Relaxed structures from a DFT study of the (21-31) twin boundary in hcp Zr

They can include metastable forms and reference structures, such as a clean host or a free molecule. Learned potentials proposed many of the starting structures, and made any amorphous part.

One form of the boundary (Zr98), relaxed in r2SCAN:
98
Lattice="6.0905 0 0 2.5546 14.8364 0 0 0 25.5574" pbc="T T T"
Zr 4.126 8.58 0.234
Zr 5.985 1.213 0.32
Zr 4.561 4.043 0.432
Zr 2.78 11.459 0.576
Zr 1.508 3.662 1.373
Zr 5.773 11.174 1.384
Zr 6.355 6.594 1.456
Zr 4.688 14.113 1.467
Zr 3.347 6.229 2.321
Zr 7.799 13.72 2.403
Zr 3.812 1.777 2.482
Zr 1.881 9.16 2.466
Zr 4.832 8.746 3.295
Zr 0.758 1.359 3.655
Zr 5.459 4.222 3.791
Zr 3.713 11.656 3.899
Zr 7.152 6.829 4.308
Zr 6.783 11.421 4.305
Zr 5.441 14.15 4.343
Zr 2.46 3.981 4.363
Zr 4.432 1.948 5.588
Zr 2.574 9.215 5.614
Zr 3.984 6.438 5.738
Zr 8.096 13.775 5.821
Zr 5.652 9.127 6.157
Zr 1.979 0.43 6.762
Zr 0.9 3.582 6.838
Zr 5.299 12.076 6.818
Zr 6.979 6.603 7.057
Zr 4.077 4.133 7.764
Zr 2.376 11.457 7.767
Zr 5.62 1.389 8.316
Zr 3.866 8.482 8.251
Zr 7.093 8.987 8.996
Zr 6.626 13.635 9.03
Zr 2.654 1.694 9.163
Zr 2.399 6.085 9.403
Zr 3.582 13.778 9.649
Zr 5.433 6.416 9.847
Zr 4.944 11.02 9.946
Zr 6.658 3.677 10.078
Zr 7.994 11.358 10.971
Zr 3.709 3.834 11.094
Zr 4.965 0.919 11.246
Zr 3.244 8.458 11.219
Zr 1.852 1.391 12.04
Zr 6.276 8.838 12.001
Zr 5.691 13.287 12.106
Zr 1.438 5.834 12.247
Zr 4.519 6.256 13.013
Zr 2.66 13.623 13.099
Zr 4.084 10.794 13.211
Zr 5.865 3.378 13.355
Zr 3.957 0.724 14.245
Zr 2.872 3.662 14.162
Zr 2.29 8.242 14.235
Zr 7.137 11.174 14.152
Zr 5.298 8.608 15.1
Zr 0.846 1.117 15.181
Zr 6.764 5.676 15.245
Zr 4.833 13.059 15.261
Zr 3.813 6.091 16.074
Zr 7.887 13.478 16.434
Zr 3.186 10.614 16.57
Zr 4.932 3.181 16.677
Zr 3.204 0.686 17.122
Zr 1.862 3.415 17.084
Zr 1.493 8.007 17.087
Zr 6.185 10.855 17.142
Zr 6.071 5.622 18.392
Zr 4.213 12.888 18.366
Zr 4.661 8.399 18.517
Zr 0.549 1.061 18.599
Zr 2.993 5.709 18.936
Zr 6.666 14.407 19.54
Zr 3.346 2.761 19.597
Zr 7.746 11.254 19.616
Zr 1.666 8.233 19.835
Zr 6.269 3.379 20.546
Zr 4.568 10.704 20.542
Zr 4.779 6.355 21.03
Zr 3.025 13.447 21.095
Zr 2.019 1.201 21.809
Zr 1.552 5.85 21.775
Zr 5.991 13.142 21.942
Zr 6.246 8.752 22.182
Zr 5.063 1.059 22.428
Zr 3.212 8.42 22.625
Zr 3.701 3.816 22.724
Zr 1.987 11.159 22.856
Zr 0.651 3.478 23.75
Zr 4.936 11.002 23.873
Zr 5.401 6.379 23.998
Zr 3.68 13.917 24.024
Zr 2.369 5.998 24.78
Zr 6.793 13.445 24.818
Zr 2.954 1.55 24.885
Zr 7.207 9.003 25.026

One form of the boundary (Zr48), relaxed in r2SCAN:
{"group": "P2_1/c", "cell": {"a": 7.626, "b": 25.141, "c": 6.091, "beta": 103.41}, "sites": [["Zr", "4e", 0.1242, 0.6561, 0.2218], ["Zr", "4e", 0.1362, 0.5235, 0.3637], ["Zr", "4e", 0.1505, 0.1003, 0.0225], ["Zr", "4e", 0.1558, 0.2254, 0.142], ["Zr", "4e", 0.1563, 0.6916, 0.7403], ["Zr", "4e", 0.1811, 0.5639, 0.8777], ["Zr", "4e", 0.211, 0.0602, 0.5263], ["Zr", "4e", 0.2408, 0.1729, 0.6724], ["Zr", "4e", 0.4473, 0.6051, 0.6009], ["Zr", "4e", 0.4603, 0.7328, 0.4826], ["Zr", "4e", 0.4717, 0.0183, 0.2415], ["Zr", "4e", 0.4999, 0.1421, 0.3739]]}

One form of the boundary (Zr108), relaxed in r2SCAN:
108
Lattice="6.0905 0 0 2.5546 14.8364 0 0 0 28.1725" pbc="T T T"
Zr 0.668 1.079 0.337
Zr 5.439 3.97 0.337
Zr 4.997 8.539 0.438
Zr 3.691 11.426 0.715
Zr 2.407 3.657 1.266
Zr 7.166 6.562 1.51
Zr 5.366 13.947 1.547
Zr 6.765 11.043 1.674
Zr 4.478 1.545 2.343
Zr 4.095 6.16 2.284
Zr 2.872 9.05 2.795
Zr 2.49 13.504 2.772
Zr 1.392 1.383 3.365
Zr 6.248 4.238 3.367
Zr 5.919 8.694 3.597
Zr 4.601 11.443 3.998
Zr 3.372 3.453 4.35
Zr 6.092 14.372 4.413
Zr 1.971 6.632 4.61
Zr 7.62 11.186 4.868
Zr 4.994 6.421 5.383
Zr 5.6 1.361 5.942
Zr 3.433 13.354 5.87
Zr 3.597 9.108 6.034
Zr 1.031 4.157 6.104
Zr 2.58 1.362 6.886
Zr 6.693 8.924 6.883
Zr 4.229 3.932 6.994
Zr 6.603 13.467 7.031
Zr 2.459 6.426 7.598
Zr 4.869 11.21 8.091
Zr 5.432 6.422 8.375
Zr 3.476 14.199 8.497
Zr 0.72 3.427 8.662
Zr 7.95 11.391 8.774
Zr 4.733 1.251 9.255
Zr 3.28 8.719 9.286
Zr 3.629 4.13 9.693
Zr 6.283 9.035 10.142
Zr 5.925 13.456 10.215
Zr 1.811 1.46 10.583
Zr 1.393 6.125 10.64
Zr 4.031 11.016 11.249
Zr 4.461 6.529 11.421
Zr 2.735 13.898 11.377
Zr 5.851 3.602 11.692
Zr 7.087 11.329 12.203
Zr 4.153 1.06 12.48
Zr 2.325 8.48 12.511
Zr 2.763 3.937 12.615
Zr 5.384 8.865 13.284
Zr 4.989 13.363 13.378
Zr 1.045 1.422 13.641
Zr 6.668 5.926 13.719
Zr 3.206 10.867 14.423
Zr 7.977 13.758 14.423
Zr 3.648 6.297 14.525
Zr 4.954 3.41 14.801
Zr 6.239 11.179 15.352
Zr 3.279 0.889 15.634
Zr 1.479 8.274 15.596
Zr 1.88 3.793 15.76
Zr 4.55 8.677 16.37
Zr 4.167 13.292 16.43
Zr 6.155 1.333 16.859
Zr 5.773 5.786 16.881
Zr 2.397 10.598 17.453
Zr 7.253 13.453 17.451
Zr 2.726 6.142 17.683
Zr 4.044 3.393 18.085
Zr 5.273 11.384 18.437
Zr 2.553 0.464 18.499
Zr 6.674 8.204 18.696
Zr 1.025 3.65 18.954
Zr 3.651 8.415 19.469
Zr 5.212 1.483 19.956
Zr 3.045 13.475 20.028
Zr 5.048 5.728 20.12
Zr 7.614 10.679 20.191
Zr 1.953 5.913 20.969
Zr 6.065 13.474 20.973
Zr 2.042 1.369 21.118
Zr 4.416 10.904 21.08
Zr 6.186 8.41 21.684
Zr 3.777 3.626 22.178
Zr 3.213 8.414 22.461
Zr 5.169 0.638 22.584
Zr 7.925 11.41 22.749
Zr 0.695 3.445 22.86
Zr 3.912 13.586 23.342
Zr 5.365 6.117 23.372
Zr 5.016 10.706 23.779
Zr 2.362 5.801 24.228
Zr 2.72 1.38 24.302
Zr 7.252 8.711 24.726
Zr 6.834 13.376 24.669
Zr 4.614 3.82 25.335
Zr 5.91 0.938 25.464
Zr 4.184 8.308 25.507
Zr 2.794 11.234 25.778
Zr 1.558 3.508 26.29
Zr 6.32 6.356 26.597
Zr 4.492 13.776 26.566
Zr 5.882 10.899 26.701
Zr 3.261 5.971 27.371
Zr 3.656 1.474 27.465
Zr 7.6 13.414 27.728
Zr 1.977 8.911 27.805

One form of the boundary (Zr48), relaxed in r2SCAN:
{"group": "P2_1/c", "cell": {"a": 7.626, "b": 25.028, "c": 6.091, "beta": 103.41}, "sites": [["Zr", "4e", 0.0067, 0.7088, 0.4778], ["Zr", "4e", 0.0109, 0.0803, 0.1848], ["Zr", "4e", 0.0374, 0.5433, 0.8251], ["Zr", "4e", 0.0496, 0.6672, 0.9712], ["Zr", "4e", 0.274, 0.1177, 0.9085], ["Zr", "4e", 0.3055, 0.5018, 0.5571], ["Zr", "4e", 0.3194, 0.2248, 0.8045], ["Zr", "4e", 0.3335, 0.6335, 0.6874], ["Zr", "4e", 0.344, 0.7295, 0.3003], ["Zr", "4e", 0.3519, 0.16, 0.4017], ["Zr", "4e", 0.3552, 0.0391, 0.5605], ["Zr", "4e", 0.3643, 0.5851, 0.1987]]}

One form of the boundary (Zr48), relaxed in r2SCAN:
{"group": "P2_1/m", "cell": {"a": 6.091, "b": 25.154, "c": 7.626, "beta": 103.41}, "sites": [["Zr", "2e", 0.044, 0.75, 0.0306], ["Zr", "2e", 0.0811, 0.25, 0.6084], ["Zr", "2e", 0.3508, 0.25, 0.3279], ["Zr", "2e", 0.4596, 0.25, 0.9435], ["Zr", "4f", 0.0188, 0.563, 0.7084], ["Zr", "4f", 0.132, 0.5571, 0.3157], ["Zr", "4f", 0.158, 0.146, 0.0143], ["Zr", "4f", 0.1818, 0.6862, 0.7315], ["Zr", "4f", 0.1873, 0.1414, 0.5988], ["Zr", "4f", 0.258, 0.0214, 0.0204], ["Zr", "4f", 0.3175, 0.684, 0.3438], ["Zr", "4f", 0.3637, 0.0244, 0.6349], ["Zr", "4f", 0.3743, 0.6071, 0.0405], ["Zr", "4f", 0.4926, 0.1, 0.3393]]}

The cleaved cell (Zr98, net moment 3.3 μB), relaxed in r2SCAN:
98
Lattice="6.0905 0 0 2.5546 14.8364 0 0 0 38.5574" pbc="T T F"
Zr 5.003 8.788 6.915
Zr 1.907 9.402 7.612
Zr 3.928 1.85 7.729
Zr 3.378 6.488 7.677
Zr 7.377 13.667 7.847
Zr 4.461 14.29 8.525
Zr 6.376 6.705 8.558
Zr 1.439 3.586 8.677
Zr 5.745 11.337 8.727
Zr 4.494 4.103 9.518
Zr 2.698 11.569 9.579
Zr 4.041 8.666 9.743
Zr 5.901 1.272 9.884
Zr 2.878 1.612 10.594
Zr 7.094 9.078 10.55
Zr 2.366 6.088 10.744
Zr 6.623 13.535 10.796
Zr 5.425 6.514 11.587
Zr 0.651 3.611 11.747
Zr 3.608 13.891 11.655
Zr 4.915 11.015 11.825
Zr 3.728 3.936 12.672
Zr 7.97 11.35 12.713
Zr 3.196 8.449 12.805
Zr 4.971 1.031 12.93
Zr 1.901 1.394 13.684
Zr 6.251 8.829 13.691
Zr 1.515 5.872 13.83
Zr 5.797 13.316 13.895
Zr 4.573 6.289 14.687
Zr 2.744 13.68 14.804
Zr 4.103 10.803 14.942
Zr 5.919 3.401 14.97
Zr 2.926 3.701 15.777
Zr 2.322 8.265 15.87
Zr 7.168 11.192 15.892
Zr 3.976 0.764 15.962
Zr 5.32 8.629 16.832
Zr 0.868 1.167 16.886
Zr 6.808 5.704 16.874
Zr 4.844 13.089 17.017
Zr 3.845 6.119 17.73
Zr 7.895 13.496 18.1
Zr 4.959 3.242 18.338
Zr 3.21 10.626 18.286
Zr 1.893 3.457 18.728
Zr 1.545 8.025 18.748
Zr 3.253 0.74 18.837
Zr 6.208 10.876 18.865
Zr 6.105 5.661 20.041
Zr 4.223 12.922 20.082
Zr 4.695 8.416 20.211
Zr 0.56 1.111 20.256
Zr 3.031 5.738 20.6
Zr 6.715 14.411 21.228
Zr 3.353 2.803 21.28
Zr 7.786 11.257 21.323
Zr 1.712 8.253 21.521
Zr 6.273 3.428 22.191
Zr 4.611 10.7 22.237
Zr 4.81 6.372 22.717
Zr 3.039 13.401 22.805
Zr 2 1.168 23.374
Zr 1.579 5.876 23.441
Zr 6.015 13.136 23.626
Zr 6.289 8.751 23.885
Zr 5.046 1.088 24.043
Zr 3.254 8.435 24.335
Zr 3.708 3.839 24.412
Zr 1.995 11.152 24.584
Zr 0.644 3.477 25.357
Zr 4.96 10.993 25.567
Zr 5.43 6.402 25.719
Zr 3.655 13.935 25.67
Zr 2.383 6.02 26.445
Zr 2.955 1.533 26.52
Zr 6.747 13.424 26.51
Zr 7.264 8.985 26.757
Zr 5.954 1.226 27.491
Zr 4.183 8.605 27.537
Zr 4.611 4.084 27.664
Zr 2.859 11.514 27.81
Zr 1.514 3.684 28.488
Zr 5.859 11.114 28.648
Zr 4.601 14.086 28.736
Zr 6.404 6.639 28.801
Zr 3.323 6.277 29.495
Zr 7.638 13.742 29.54
Zr 3.671 1.756 29.693
Zr 1.945 9.157 29.834
Zr 0.627 1.441 30.579
Zr 4.992 8.811 30.631
Zr 5.455 4.427 30.768
Zr 3.709 11.887 30.831
Zr 2.259 3.845 31.453
Zr 1.334 6.92 31.642
Zr 6.604 11.291 31.553
Zr 5.616 14.42 31.599

The cleaved cell (Zr98, net moment 0.3 μB), relaxed in r2SCAN:
98
Lattice="6.0905 0 0 2.5546 14.8364 0 0 0 38.5574" pbc="T T F"
Zr 6.52 6.708 6.59
Zr 1.301 3.773 6.765
Zr 4.507 4.31 7.339
Zr 4.064 8.347 7.55
Zr 5.79 1.455 7.588
Zr 2.766 1.622 8.398
Zr 7.021 9.029 8.41
Zr 6.584 13.403 8.584
Zr 2.422 6.145 8.704
Zr 5.501 6.447 9.424
Zr 3.508 13.962 9.431
Zr 4.882 10.998 9.55
Zr 6.643 3.519 9.688
Zr 3.661 3.867 10.448
Zr 7.915 11.325 10.434
Zr 3.24 8.449 10.544
Zr 4.884 0.987 10.685
Zr 1.849 1.338 11.507
Zr 6.259 8.852 11.459
Zr 5.729 13.257 11.584
Zr 1.499 5.87 11.702
Zr 4.537 6.275 12.465
Zr 2.687 13.653 12.55
Zr 4.053 10.77 12.664
Zr 5.841 3.367 12.753
Zr 2.859 3.647 13.549
Zr 7.123 11.177 13.641
Zr 3.945 0.71 13.714
Zr 2.316 8.263 13.664
Zr 0.834 1.133 14.644
Zr 5.322 8.607 14.575
Zr 6.777 5.662 14.682
Zr 4.819 13.057 14.738
Zr 3.814 6.095 15.501
Zr 7.881 13.465 15.85
Zr 3.198 10.597 16.017
Zr 4.914 3.188 16.106
Zr 1.855 3.402 16.517
Zr 1.51 8.006 16.53
Zr 3.21 0.673 16.608
Zr 6.193 10.867 16.623
Zr 6.073 5.618 17.814
Zr 4.183 12.877 17.854
Zr 0.519 1.059 18.017
Zr 4.667 8.378 17.962
Zr 3.002 5.686 18.36
Zr 6.696 14.35 19.005
Zr 3.319 2.75 19.061
Zr 7.767 11.193 19.089
Zr 1.683 8.199 19.296
Zr 6.24 3.375 19.956
Zr 4.592 10.638 20.003
Zr 4.773 6.332 20.476
Zr 3.013 13.323 20.595
Zr 1.972 1.078 21.112
Zr 1.552 5.825 21.201
Zr 6.003 13.066 21.41
Zr 6.253 8.694 21.663
Zr 5.025 1.029 21.805
Zr 3.221 8.373 22.123
Zr 3.689 3.787 22.158
Zr 1.971 11.069 22.343
Zr 0.644 3.414 23.094
Zr 4.932 10.938 23.358
Zr 3.658 13.86 23.444
Zr 5.416 6.334 23.467
Zr 2.357 5.981 24.226
Zr 2.947 1.46 24.274
Zr 6.776 13.341 24.285
Zr 7.224 8.931 24.547
Zr 5.958 1.17 25.234
Zr 4.154 8.523 25.312
Zr 4.576 4.019 25.375
Zr 2.821 11.367 25.637
Zr 1.52 3.674 26.218
Zr 6.314 6.568 26.545
Zr 5.836 11.088 26.451
Zr 4.622 14 26.462
Zr 7.726 13.645 27.318
Zr 3.709 1.734 27.421
Zr 3.221 6.197 27.368
Zr 1.932 9.091 27.562
Zr 0.615 1.343 28.355
Zr 5.37 4.19 28.488
Zr 4.949 8.68 28.503
Zr 3.811 11.571 29.123
Zr 2.326 3.884 29.317
Zr 5.524 14.367 29.365
Zr 6.896 11.436 29.474
Zr 7.078 6.689 29.563
Zr 3.961 6.167 30.418
Zr 4.576 2.15 30.469
Zr 2.533 9.005 30.547
Zr 2.462 14.039 30.587
Zr 1.623 1.45 31.273
Zr 5.232 9.8 31.347
Zr 5.185 12.808 31.669
Zr 2.618 11.395 31.968
